Computed values

O vacancy near the interface between amorphous Al$_{2}$O$_{3}$ and bixbyite In$_{2}$O$_{3}$(001), Al$_{2}$O$_{3}$ on top, site with 3 Al and 1 In neighbors in amorphous Al$_{2}$O$_{3}$, 1.1 Å away from interface 2 by HSE06 (remark: one site in one model; one charge is only metastable; a nearby site is lower; a lower state of another sort isn't counted; not converged with the cell's size; a lower structure may be missing; this method missed its lab check) → E(+2/0) − E$_{V}$ in bixbyite In$_{2}$O$_{3}$ 3.81 eV, transition level below conduction band of bixbyite In2O3 (+2/0) -1.21 eV, (+2/0) charge transition level above the VBM of amorphous Al$_{2}$O$_{3}$ 3.39 eV, E$_{CBM}$(a-Al$_{2}$O$_{3}$) − ε(+2/0) 2.05 eV